DFT results

Calculations on Li₂Ni₄GeSi in P4/mmm, #123 with r2SCAN yield a bulk resistivity at room temperature of 8.2 μΩ-cm.

Calculations on PaAs₂ in P4/nmm, #129 with r2SCAN yield a bulk resistivity at room temperature of 32.1 μΩ-cm.

Calculations on ThPtIn in P-62m with PBEsol yield a bulk resistivity at room temperature of 46.2 μΩ-cm.

With PBEsol, we obtain for AcRhIn₅ in P4/mmm, #123 a bulk resistivity at room temperature of 14.9 μΩ-cm.

With PBEsol, we obtain for Ca₂Pd₃Be in R3̄m, #166 a bulk resistivity at room temperature of 12.5 μΩ-cm.

Calculations on Ir₂P in Fm3̄m, #225 with PBEsol yield a bulk resistivity at room temperature of 4.1 μΩ-cm.

Calculations on WC-type OsB with r2SCAN yield a bulk resistivity at room temperature of 7.8 μΩ-cm.

With PBEsol, we obtain for epsilon-Ti₂N a bulk resistivity at room temperature of 20.4 μΩ-cm.

With PBEsol, we obtain for LiThSb in I4/mmm, #139 a bulk resistivity at room temperature of 33.1 μΩ-cm.

With r2SCAN, we obtain for PdCuBe₃Al in R3m, #160 a bulk resistivity at room temperature of 16.2 μΩ-cm.

Calculations on Pd₅InAl in P4/mmm, #123 with PBEsol yield a bulk resistivity at room temperature of 7.5 μΩ-cm.

With r2SCAN, we obtain for ScAg₂ in I4/mmm, #139 a bulk resistivity at room temperature of 9.2 μΩ-cm.

With r2SCAN, we obtain for ZrTiN₂ in R3̄m, #166 a bulk resistivity at room temperature of 19.8 μΩ-cm.

With r2SCAN, we obtain for CeMg2Si2-type BaPd₂As₂ a bulk resistivity at room temperature of 27.4 μΩ-cm.

With PBEsol, we obtain for Ni₃InSnSe₂ in R3̄m, #166 a bulk resistivity at room temperature of 36.8 μΩ-cm.

With r2SCAN, we obtain for La₂PI in R3̄m, #166 a bulk resistivity at room temperature of 43.2 μΩ-cm.

With PBEsol, we obtain for SrRu2Ge2 in I4/mmm a bulk resistivity at room temperature of 28.0 μΩ-cm.

Calculations on fluorite-type PtAl₂ in Fm3̄m, #225 with r2SCAN yield a bulk resistivity at room temperature of 6.9 μΩ-cm.

Calculations on LiMgHg₂ in Fm3̄m, #225 with r2SCAN yield a bulk resistivity at room temperature of 9.2 μΩ-cm.

Calculations on D022 HfGa3 in I4/mmm with PBEsol yield a bulk resistivity at room temperature of 11.3 μΩ-cm.

Calculations on Zr₂N in P4₂/mnm, #136 with r2SCAN yield a bulk resistivity at room temperature of 27.5 μΩ-cm.

With PBEsol, we obtain for Zr₆TcSb₂ in P6̄2m, #189 a bulk resistivity at room temperature of 151.5 μΩ-cm.

With r2SCAN, we obtain for Ti₂MoPt in Fm3̄m, #225 a bulk resistivity at room temperature of 13.2 μΩ-cm.

Calculations on YAlC in Cmcm with PBEsol yield a bulk resistivity at room temperature of 20.7 μΩ-cm.

Calculations on MgZr₃P₄ in Pm3̄m, #221 with r2SCAN yield a bulk resistivity at room temperature of 30.0 μΩ-cm.

Calculations on Sc₂CCl in P6₃/mmc, #194 with PBEsol yield a bulk resistivity at room temperature of 28.1 μΩ-cm.

Calculations on RhTe in P6₃/mmc, #194 with r2SCAN yield a bulk resistivity at room temperature of 25.1 μΩ-cm.

With r2SCAN, we obtain for LaCu2Al2 in I4/mmm a bulk resistivity at room temperature of 19.4 μΩ-cm.

With r2SCAN, we obtain for LiGa3 in Pm-3m a bulk resistivity at room temperature of 7.2 μΩ-cm.

Calculations on stumpflite (PtSb) with r2SCAN yield a bulk resistivity at room temperature of 18.3 μΩ-cm.

Calculations on LiCuH₃ in Pm3̄m, #221 with r2SCAN yield a bulk resistivity at room temperature of 12.6 μΩ-cm.

Calculations on CuS in Cm, #8 with PBEsol yield a bulk resistivity at room temperature of 26.5 μΩ-cm.